Computed values

At the HSE06 hybrid DFT level, 1T-TiS$_{2}$ shows a cell length a of 3.412 angstrom and a c of 6.523 angstrom. In the lab, it shows a = 3.407, c = 5.696 Å.